DFT results

Sr3ReO6 (strontium rhenium oxide) in P2_1/c was studied in r²SCAN, where its volume equals 14.7 Å³/atom.